1. trigonal ZrTiSnS6 in P3m1, no. 156, +2% uniaxial strain along [11-20]: HSE06+D3(BJ) theoretical Eg^dir 1.085 eV, ΔE vs. the undeformed cell 3.510 meV atom⁻¹, uniaxial stress (+ tensile, − compressive) 2.707 GPa
2. Nb3VO10 in Pm: r2SCAN+D3(BJ) theoretical Eg^dir 2.285 eV
3. monoclinic ordered Ac2Se1.5S0.5Te in Cm, no. 8, -0.5% uniaxial strain along [010]: r2SCAN theoretical Eg^dir 2.730 eV
4. ZrSn3S8 in R-3m: HSE06 theoretical Eg^dir 1.674 eV